Simulation summary

When an O atom (bonded to 1 Ga and 2 Zn; 3.34 Å from the defect) (the higher in shift of 2 such) at an O vacancy (charge 0; the missing O was bonded to 1 Ga and 3 Zn; nearest metals Zn at 1.5 Å, Zn at 1.6 Å, Zn at 1.9 Å, Ga at 1.9 Å and Zn at 3.7 Å) in amorphous Ga-Zn-O with Ga:Zn = 1:1 is calculated with r²SCAN (remark: not checked against measurements; a learned potential made the glass; with the core hole its sign may differ), the O 1s binding energy shift without final-state effects, relative to the O average in the defect-free film is -0.09 eV and the initial-state O 1s core-level binding energy shift relative to the same atom in the defect-free structure is -0.03 eV. We ran r²SCAN on an O atom (neighbours Zn at 1.95 Å (which has 4 O), In at 2.09 Å (6 O), Zn at 2.18 Å (5 O), In at 2.19 Å (5 O)) in amorphous In-Zn oxide (In:Zn = 1:2) (defect-free, quenched sample 4) (remark: not checked against measurements; a learned potential made the glass) and found that its O 1s binding energy shift without final-state effects, relative to the O average in the defect-free film is -0.52 eV. When an O atom (bonded to 1 Ga and 3 Zn; 3.93 Å from the defect) at interstitial H (charge -1; as H on metal; nearest metals Zn at 1.6 Å, Zn at 1.6 Å, Ga at 3.0 Å, Zn at 3.5 Å and Zn at 3.6 Å) in amorphous Ga-Zn-O with Ga:Zn = 1:2 is calculated with r²SCAN (remark: not checked against measurements; a learned potential made the glass; usually not the lowest form at this charge; includes a lasting rearrangement of the glass; without the cell's charged background, about 0.2 eV higher per unit of positive charge; with the core hole its sign may differ), the O 1s binding energy shift without final-state effects, relative to the O average in the defect-free film is 0.35 eV and the initial-state O 1s core-level binding energy shift relative to the same atom in the defect-free structure is 0.10 eV. When an O atom (bonded to 2 In and 1 Ga; 3.18 Å from the defect) at an O vacancy with one H 2.0 Å away (charge -1; as H on metal; the missing O was bonded to 1 In and 2 Ga; the metals nearest to the vacant site are In at 1.5 Å, Ga at 2.0 Å, Ga at 2.6 Å, Zn at 3.3 Å and Ga at 3.4 Å) in amorphous oxide with a metal composition of In:Ga:Zn = 2:3:1 is calculated with r²SCAN (remark: not checked against measurements; a learned potential made the glass; it may ionize in a larger cell; metals trap two of the electrons, and in HSE06 such forms are almost never as stable as charge +1; without the cell's charged background, about 0.2 eV higher per unit of positive charge; with the core hole its sign may differ), the O 1s binding energy shift without final-state effects, relative to the O average in the defect-free film is -0.14 eV and the initial-state O 1s core-level binding energy shift relative to the same atom in the defect-free structure is -0.14 eV. We ran r²SCAN on an O atom (bonded to 3 Ga; 2.67 Å from the defect) at interstitial H (charge -1; as H on metal; nearest metals Ga at 1.6 Å, Ga at 2.7 Å, Ga at 3.2 Å, Ga at 3.2 Å and Zn at 3.4 Å) in amorphous Ga-Zn-O with Ga:Zn = 5:1 (remark: not checked against measurements; a learned potential made the glass; usually not the lowest form at this charge; includes a lasting rearrangement of the glass; without the cell's charged background, about 0.2 eV higher per unit of positive charge; with the core hole its sign may differ) and found that its O 1s binding energy shift without final-state effects, relative to the O average in the defect-free film is 0.40 eV and its initial-state O 1s core-level binding energy shift relative to the same atom in the defect-free structure is 0.18 eV. When an O atom (bonded to 3 In and 1 Zn; 2.80 Å from the defect) at an O vacancy with one H 3.7 Å away (charge -1; as H on metal; the missing O was bonded to 1 In and 2 Zn; the metals nearest to the vacant site are Zn at 1.7 Å, In at 1.8 Å, Zn at 1.8 Å, Zn at 3.0 Å and In at 3.4 Å) in amorphous In-Zn-O with In:Zn = 2:1 is calculated with r²SCAN (remark: not checked against measurements; a learned potential made the glass; it may ionize in a larger cell; metals trap two of the electrons, and in HSE06 such forms are almost never as stable as charge +1; without the cell's charged background, about 0.2 eV higher per unit of positive charge; with the core hole its sign may differ), the O 1s binding energy shift without final-state effects, relative to the O average in the defect-free film is 0.37 eV and the initial-state O 1s core-level binding energy shift relative to the same atom in the defect-free structure is 0.13 eV. We ran r²SCAN on an O atom (bonded to 1 In and 2 Ga; 2.89 Å from the defect) at an O vacancy holding one H (charge -1; as H on metal; the missing O was bonded to 1 In, 1 Ga and 1 Zn; nearest metals Zn at 1.7 Å, In at 2.0 Å, Ga at 2.6 Å, Ga at 3.4 Å and Ga at 3.6 Å) in amorphous InGaZnO4 generated with a cooling rate of 3 K/ps (remark: not checked against measurements; a learned potential made the glass; metals trap two of the electrons, and in HSE06 such forms are almost never as stable as charge +1; without the cell's charged background, about 0.2 eV higher per unit of positive charge; with the core hole its sign may differ) and found that its O 1s binding energy shift without final-state effects, relative to the O average in the defect-free film is 0.27 eV and its initial-state O 1s core-level binding energy shift relative to the same atom in the defect-free structure is -0.23 eV. We ran r²SCAN on an O atom (bonded to 2 Ga and 1 Zn; to 2 Ga and 2 Zn without the defect; 2.37 Å from the defect) at an O vacancy holding one H (charge +1; as H on metal; the missing O was bonded to 1 In, 2 Ga and 1 Zn; nearest metals Ga at 1.8 Å, Zn at 1.8 Å, In at 2.2 Å, Ga at 2.9 Å and In at 3.7 Å) in amorphous In-Ga-Zn oxide (In:Ga:Zn = 2:1:1) (remark: not checked against measurements; a learned potential made the glass; without the cell's charged background, about 0.2 eV higher per unit of positive charge; with the core hole its sign may differ) and found that its O 1s binding energy shift without final-state effects, relative to the O average in the defect-free film is 0.33 eV and its initial-state O 1s core-level binding energy shift relative to the same atom in the defect-free structure is 0.01 eV. When an O atom (bonded to 4 Ga; 3.16 Å from the defect) at an O vacancy (charge 0; the missing O was bonded to 1 In and 2 Ga; nearest metals In at 1.3 Å, Ga at 1.6 Å, In at 3.5 Å, Ga at 3.5 Å and Ga at 3.5 Å) in amorphous In-Ga-O with In:Ga = 1:1 is calculated with r²SCAN (remark: not checked against measurements; a learned potential made the glass; includes a lasting rearrangement of the glass; with the core hole its sign may differ), the O 1s binding energy shift without final-state effects, relative to the O average in the defect-free film is 0.20 eV and the initial-state O 1s core-level binding energy shift relative to the same atom in the defect-free structure is -0.36 eV. We ran r²SCAN on an O atom (bonded to 1 In, 2 Ga and 1 Zn; 3.69 Å from the defect) at an O vacancy (charge 0; the missing O was bonded to 2 Ga and 1 Zn; nearest metals Ga at 1.6 Å, Ga at 1.9 Å, Zn at 2.6 Å, Ga at 3.0 Å and Ga at 3.1 Å) in amorphous oxide with a metal composition of In:Ga:Zn = 1:2:1 (remark: not checked against measurements; a learned potential made the glass; with the core hole its sign may differ) and found that its O 1s binding energy shift without final-state effects, relative to the O average in the defect-free film is 0.27 eV and its initial-state O 1s core-level binding energy shift relative to the same atom in the defect-free structure is 0.05 eV. We ran r²SCAN on an O atom (neighbours Ga at 1.86 Å (which has 4 O), Zn at 1.91 Å (4 O), Zn at 1.91 Å (4 O); 2.39 Å from the defect) at an O vacancy holding one H (charge +1; as H on metal; the missing O was bonded to 2 Ga and 2 Zn; nearest metals Zn at 1.9 Å, Ga at 1.9 Å, Zn at 2.4 Å, Ga at 2.4 Å and Zn at 3.4 Å) in amorphous Ga-Zn oxide (Ga:Zn = 2:1) (remark: not checked against measurements; a learned potential made the glass; without the cell's charged background, about 0.2 eV higher per unit of positive charge; with the core hole its sign may differ) and found that its O 1s binding energy shift without final-state effects, relative to the O average in the defect-free film is -0.12 eV and its initial-state O 1s core-level binding energy shift relative to the same atom in the defect-free structure is 0.47 eV. When an O atom (bonded to 2 In and 1 Ga; 2.54 Å from the defect) at an O vacancy (charge +2; the missing O was bonded to 1 In and 2 Ga; nearest metals Ga at 1.7 Å, Ga at 2.3 Å, In at 2.5 Å, Ga at 3.0 Å and Ga at 3.2 Å) in amorphous In-Ga-O with In:Ga = 1:5 is calculated with r²SCAN (remark: not checked against measurements; a learned potential made the glass; without the cell's charged background, about 0.2 eV higher per unit of positive charge; with the core hole its sign may differ), the O 1s binding energy shift without final-state effects, relative to the O average in the defect-free film is 0.04 eV and the initial-state O 1s core-level binding energy shift relative to the same atom in the defect-free structure is 0.34 eV. When an O atom (bonded to 2 In and 1 Ga; 3.96 Å from the defect) at an O vacancy (charge 0; the missing O was bonded to 2 In and 1 Ga; nearest metals In at 1.7 Å, In at 1.9 Å, Ga at 2.0 Å, In at 3.6 Å and In at 3.8 Å) in amorphous In-Ga oxide (In:Ga = 2:1) is calculated with r²SCAN (remark: not checked against measurements; a learned potential made the glass; with the core hole its sign may differ), the O 1s binding energy shift without final-state effects, relative to the O average in the defect-free film is -0.24 eV and the initial-state O 1s core-level binding energy shift relative to the same atom in the defect-free structure is 0.23 eV. We ran r²SCAN on an O atom (bonded to 2 In and 1 Ga; to 3 In and 1 Ga without the defect; 3.10 Å from the defect) at interstitial H (charge -1; as H on metal; nearest metals In at 1.8 Å, In at 2.8 Å, Zn at 2.9 Å, Ga at 3.2 Å and In at 3.2 Å) in amorphous oxide with a metal composition of In:Ga:Zn = 10:1:1 (remark: not checked against measurements; a learned potential made the glass; usually not the lowest form at this charge; includes a lasting rearrangement of the glass; without the cell's charged background, about 0.2 eV higher per unit of positive charge; with the core hole its sign may differ) and found that its O 1s binding energy shift without final-state effects, relative to the O average in the defect-free film is 0.20 eV and its initial-state O 1s core-level binding energy shift relative to the same atom in the defect-free structure is 0.25 eV. We ran r²SCAN on an O atom (bonded to 3 In and 1 Ga; 3.68 Å from the defect) at interstitial H (charge -1; as a hydroxyl; nearest metals Ga at 2.4 Å, In at 2.8 Å, In at 3.0 Å, In at 3.2 Å and Ga at 3.2 Å) in amorphous oxide with a metal composition of In:Ga:Zn = 3:2:1 (remark: not checked against measurements; a learned potential made the glass; it may ionize in a larger cell; metals trap two of the electrons, and in HSE06 such forms are almost never as stable as charge +1; includes a lasting rearrangement of the glass; without the cell's charged background, about 0.2 eV higher per unit of positive charge; with the core hole its sign may differ) and found that its O 1s binding energy shift without final-state effects, relative to the O average in the defect-free film is -0.07 eV and its initial-state O 1s core-level binding energy shift relative to the same atom in the defect-free structure is -0.18 eV. When an O atom (bonded to 3 In; 3.23 Å from the defect) at an O vacancy (charge 0; the missing O was bonded to 4 In; nearest metals In at 1.5 Å, In at 2.2 Å, In at 2.2 Å, In at 2.5 Å and In at 3.7 Å) in amorphous In-Ga-O with In:Ga = 3:1 is calculated with r²SCAN (remark: not checked against measurements; a learned potential made the glass; with the core hole its sign may differ), the O 1s binding energy shift without final-state effects, relative to the O average in the defect-free film is -0.04 eV and the initial-state O 1s core-level binding energy shift relative to the same atom in the defect-free structure is 0.06 eV. We ran r²SCAN on an O atom (neighbours Zn at 2.00 Å (which has 4 O), In at 2.12 Å (5 O), In at 2.20 Å (4 O), Zn at 2.27 Å (5 O); 2.88 Å from the defect) at an O vacancy (charge 0; the missing O was bonded to 3 In and 1 Zn; nearest metals Zn at 1.9 Å, In at 1.9 Å, In at 2.1 Å, In at 2.3 Å and Ga at 3.3 Å) in amorphous In-Ga-Zn oxide (In:Ga:Zn = 2:1:3) (remark: not checked against measurements; a learned potential made the glass; with the core hole its sign may differ) and found that its O 1s binding energy shift without final-state effects, relative to the O average in the defect-free film is -0.22 eV and its initial-state O 1s core-level binding energy shift relative to the same atom in the defect-free structure is 0.22 eV. We ran r²SCAN on an O atom (bonded to 3 Ga; 2.59 Å from the defect) at interstitial H (charge +1; as a hydroxyl; nearest metals Ga at 2.3 Å, Ga at 2.7 Å, In at 2.7 Å, Ga at 2.8 Å and Ga at 2.9 Å) in amorphous In-Ga-O with In:Ga = 1:2 (remark: not checked against measurements; a learned potential made the glass; includes a lasting rearrangement of the glass; without the cell's charged background, about 0.2 eV higher per unit of positive charge; with the core hole its sign may differ) and found that its O 1s binding energy shift without final-state effects, relative to the O average in the defect-free film is -0.08 eV and its initial-state O 1s core-level binding energy shift relative to the same atom in the defect-free structure is -0.20 eV. We ran r²SCAN on an O atom (bonded to 2 Ga and 1 Zn; 3.20 Å from the defect) at an O vacancy holding one H (charge +1; as H on metal; the missing O was bonded to 1 In, 2 Ga and 1 Zn; nearest metals Ga at 1.8 Å, Zn at 2.1 Å, Ga at 2.3 Å, In at 2.4 Å and Ga at 3.5 Å) in amorphous oxide with a metal composition of In:Ga:Zn = 1:4:1 (remark: not checked against measurements; a learned potential made the glass; without the cell's charged background, about 0.2 eV higher per unit of positive charge; with the core hole its sign may differ) and found that its O 1s binding energy shift without final-state effects, relative to the O average in the defect-free film is -0.43 eV and its initial-state O 1s core-level binding energy shift relative to the same atom in the defect-free structure is 0.09 eV. We ran r²SCAN on an O atom (bonded to 2 In and 1 Zn; to 3 In and 1 Zn without the defect; 2.73 Å from the defect) at an O vacancy (charge +2; the missing O was bonded to 4 In; nearest metals In at 2.0 Å, In at 2.5 Å, In at 2.9 Å, In at 3.0 Å and Zn at 3.2 Å) in amorphous In-Zn oxide (In:Zn = 5:1) (remark: not checked against measurements; a learned potential made the glass; includes a lasting rearrangement of the glass; without the cell's charged background, about 0.2 eV higher per unit of positive charge; with the core hole its sign may differ) and found that its O 1s binding energy shift without final-state effects, relative to the O average in the defect-free film is 0.47 eV and its initial-state O 1s core-level binding energy shift relative to the same atom in the defect-free structure is 0.21 eV. When an O atom (neighbours Zn at 2.05 Å (which has 5 O), In at 2.13 Å (6 O), In at 2.14 Å (6 O), In at 2.28 Å (6 O); 2.55 Å from the defect) at an O vacancy holding one H (charge -1; as H on metal; the missing O was bonded to 1 In and 3 Zn; nearest metals Zn at 1.3 Å, In at 2.0 Å, Zn at 2.1 Å, Zn at 2.3 Å and Zn at 3.1 Å) in amorphous In-Zn-O with In:Zn = 1:3 is calculated with r²SCAN (remark: not checked against measurements; a learned potential made the glass; it may ionize in a larger cell; metals trap two of the electrons, and in HSE06 such forms are almost never as stable as charge +1; without the cell's charged background, about 0.2 eV higher per unit of positive charge; with the core hole its sign may differ), the O 1s binding energy shift without final-state effects, relative to the O average in the defect-free film is -0.49 eV and the initial-state O 1s core-level binding energy shift relative to the same atom in the defect-free structure is -0.65 eV. When an O atom (bonded to 3 Ga; 3.63 Å from the defect) at interstitial H (charge +1; as a hydroxyl; nearest metals Ga at 2.4 Å, Ga at 2.4 Å, Ga at 2.6 Å, Ga at 2.7 Å and Ga at 3.4 Å) in Ga2O3 in the amorphous phase is calculated with r²SCAN (remark: not checked against measurements; a learned potential made the glass; without the cell's charged background, about 0.2 eV higher per unit of positive charge; with the core hole its sign may differ), the O 1s binding energy shift without final-state effects, relative to the O average in the defect-free film is 0.73 eV and the initial-state O 1s core-level binding energy shift relative to the same atom in the defect-free structure is 0.18 eV. We ran r²SCAN on an O atom (bonded to 1 In, 1 Ga and 2 Zn; 2.80 Å from the defect) at an O vacancy holding one H (charge -1; as H on metal; the missing O was bonded to 1 Ga and 2 Zn; nearest metals Ga at 1.6 Å, Zn at 1.7 Å, Zn at 2.3 Å, Zn at 3.1 Å and Zn at 3.2 Å) in amorphous In-Ga-Zn oxide (In:Ga:Zn = 1:1:4) (remark: not checked against measurements; a learned potential made the glass; metals trap two of the electrons, and in HSE06 such forms are almost never as stable as charge +1; without the cell's charged background, about 0.2 eV higher per unit of positive charge; with the core hole its sign may differ) and found that its O 1s binding energy shift without final-state effects, relative to the O average in the defect-free film is 0.12 eV and its initial-state O 1s core-level binding energy shift relative to the same atom in the defect-free structure is -0.18 eV. When an O atom (bonded to 1 Ga and 3 Zn; 2.42 Å from the defect) at interstitial H (charge +1; as a hydroxyl; nearest metals Zn at 2.3 Å, Zn at 2.4 Å, Ga at 2.5 Å, Zn at 2.6 Å and Ga at 2.7 Å) in amorphous oxide with a metal composition of In:Ga:Zn = 1:3:6 is calculated with r²SCAN (remark: not checked against measurements; a learned potential made the glass; without the cell's charged background, about 0.2 eV higher per unit of positive charge; with the core hole its sign may differ), the O 1s binding energy shift without final-state effects, relative to the O average in the defect-free film is -0.26 eV and the initial-state O 1s core-level binding energy shift relative to the same atom in the defect-free structure is 0.18 eV.